Experimentally, SnO2 (phase not stated) has a band gap of 3.6 eV (macroscopic bulk). With HSE06@PBE, we obtain for stannic oxide (space group P-3m1, trigonal) a calculated band gap of 3.3 eV.
With r2SCAN+rVV10, we obtain for the niobium vanadium tin oxide NbV2SnO8 (space group Immm, orthorhombic) (remark: doubtful: it includes the strain energy of another functional's geometry) a formation energy of -2.5 eV/atom.
Calculations on the silver copper bromide AgCuBr2 (space group P3m1, trigonal) with GGA-PBE yield a lattice constant a of 4.173 Å, a lattice constant c of 7.154 Å, a density of 5.097 g/cm³, a mean distance to the nearest neighbour of 2.533 Å and a shortest distance between two atoms of 2.464 Å.
With GGA-PBEsol, we obtain for ordered Sc0.5Al0.5N (space group C2/m, monoclinic) a shortest distance between two atoms of 2.052 Å.
Calculations on an isolated sheet of bismuth telluride iodide (with +0.75% equibiaxial strain applied in the sheet plane) with PBE+D3(BJ) (remark: doubtful) yield an ionization potential of 5.7 eV.
With DFT-LDA, we obtain for AgIr3 (space group Pm-3m) (remark: doubtful: it includes the strain energy of another functional's geometry) an energy of mixing from Ir and Ag in the Fm-3m structure of 473.7 meV/atom.
Calculations on an isolated sheet of zirconium vanadium sulfide ZrVS4 with r²SCAN yield a work function of 6.3 eV.
Calculations on a (11-20) slab of ordered InP0.5Sb0.5 (space group P3m1, trigonal) (film thickness 8.9 Å) with GGA-PBE yield a mean distance to the nearest neighbour of 2.627 Å, a distance between the film's outermost nuclei of 7.735 Å and a shortest distance between two atoms of 2.530 Å.
Calculations on the (11-20) surface of YAlO3 (space group R-3c) (5.3 Å film) with GGA-PBE (remark: doubtful: it includes the strain energy of another functional's geometry) yield a surface energy of 1.2 J/m2.
Calculations on the (110) surface of Heusler TiFe2Sn (space group Fm-3m) (6.3 Å film) with r²SCAN (remark: doubtful) yield a work function of 4.3 eV.
With GGA-PBE, we obtain for ordered W0.5Mo0.5GeSi (space group Amm2, orthorhombic) (remark: doubtful) a density of states within about 0.2 eV of the Fermi level of 0.153 states/eV per atom.
With r²SCAN, we obtain for a cadmium atom occupying a zinc lattice site in cubic Laves phase Zn2Zr (substituted fraction x = 1/16) a substitution energy of 0.6 eV.
Calculations on an iodine atom occupying a selenium lattice site (3-fold site) in BiSbSeTe2 (space group Cm, monoclinic) (substituted fraction x = 1/6) with r2SCAN+D4 (remark: doubtful: it includes the strain energy of another functional's geometry) yield a substitution energy of 0.0 eV.
With RPBE, we obtain for the bismuth silicide Bi5Si3 (space group Pm-3m, cubic) (remark: doubtful: it includes the strain energy of another functional's geometry) an energy of mixing from Si and Bi in the Pm-3m structure of 263.0 meV/atom.
Calculations on a sheet of ZrTiSeS5 (space group Pm) (2 layers) with HSE (remark: doubtful: the run may have ended in a false, metastable or unconverged electronic or spin state) yield an electron affinity of 5.4 eV.
Calculations on GeBiTe2 (space group R-3m) with GGA-PBEsol yield a volume of 28 Å³/atom.